First-principles data

## (101) face of alpha-cristobalite SiO2 carrying 4.9 hydroxyls per square nanometre as single silanols, surface Si atom (bonded to 3 O, and to F of the adsorbate; 1.8 Å below the adsorbate-free surface's top heavy atom) beside reacted GeF4 (split into F3GeHO (with OH from the slab, with no bond to the surface) and F (on Si)), coverage 0.61 per nm²
r²SCAN+rVV10 results
remark: other products may be lower
distance from Si to its nearest bonded O neighbour: 1.60 Å
longest Si–O bond length: 1.61 Å
surface–adsorbate Si–F bond length: 1.59 Å